First-principles data

Si-doped Ir(111)/bilayer graphene coincidence interface, substituting on the most open Ir site, one solute atom per 0.83 nm², matched at 13:16 surface cells, rotated by 13.9°, graphene strained by -0.5% and -0.5%
functional: r2SCAN+rVV10
remark: not checked against measurements; an idealized interface, with no sites tried inside the graphene
E_seg relative to a substitutional site in bulk Ir (negative if bound): -0.88 eV

Rh lattice-matched in-plane to an Re(0001) substrate
functional: r2SCAN+rVV10
remark: this method missed its lab check on wetting
per-atom energy of deposited monolayer 1 relative to the unstrained bulk metal (negative if the film wets the substrate): -0.64 eV
energy cost per atom of growing monolayer 2 from strain-free bulk metal: 0.22 eV
energy cost per atom of growing monolayer 3 from strain-free bulk metal: 0.03 eV
change in surface free energy from the first ML at 0 K, with the metal chemical potential set to the bulk metal: -1.56 J/m^2
−E_ads per atom for the first monolayer, relative to free atoms (positive = bound): 6.43 eV
energy per atom to bury the first monolayer beneath the top substrate layer: 0.60 eV